Simulation summary

With DFT-r2SCAN, we obtain for Ga (space group Cmce) a density of 6.03 g/cm³, an energy above competing phases of 0 meV/atom, a cohesive energy of 2.84 eV/atom and a states at Fermi level of 0.16 per eV per atom. When Ga (Cmce) is measured, the density is 5.9 g/cm³ (α) and the cohesive energy is 272 kJ/mol (sublimation enthalpy at 298 K).